{"compound": "AlSb", "system": "(110) film, about 9 Å thick, with As for the outermost Sb", "method": "PBEsol", "ionisation energy [eV]": 5.03}
{"compound": "In4P2AsSb", "space_group": "R3m", "system": "Sn substituting for In (next to 3 P and 1 Sb), 6.25% Sn", "method": "PBE", "unit-cell edge length a [Å]": 4.393, "c-axis length [Å]": 42.89, "⟨d⟩ from the doped site to its 4 NNs [Å]": 2.723, "volume change per atom [%]": 0.816}
{"compound": "Zr2AlN3 (zirconium aluminum nitride)", "space_group": "I4/mmm", "system": "(001) surface plane, slab thickness = 20.0 Å", "method": "PBE", "density of states within about 0.2 eV of the Fermi energy [states/eV per atom]": 0.296}
{"compound": "(111)-oriented antifluorite Li2O surface", "system": "slab thickness = 10.7 Å", "method": "PBE", "CBM depth below vacuum [eV]": 0.99}
{"compound": "IrPt intermetallic", "system": "thin (010)-oriented layer, approx. thickness 8 Å, Ag instead of the outermost Ir", "method": "r2SCAN", "work function Φ [eV]": 4.85}
{"compound": "(11-20)-oriented AsNbPTa surface", "space_group": "P3m1", "system": "slab thickness = 5.1 Å", "method": "PBE", "average nearest-neighbour interatomic distance [Å]": 2.539, "extent of the slab's atomic coordinates along the surface normal [Å]": 4.124, "shortest interatomic distance [Å]": 2.489}
{"compound": "Mg2Ag intermetallic", "space_group": "I4/mmm", "system": "(001) surface plane, slab thickness = 20.2 Å", "method": "PBEsol", "remark": "doubtful: the k-mesh, or the interpolation on it, may be too coarse", "density of states within about 0.2 eV of the Fermi energy [states/eV per atom]": 0.284}
{"compound": "Mg3Al intermetallic", "space_group": "P6_3/mmc", "method": "PBE", "enthalpy of formation [eV atom⁻¹]": 0.01}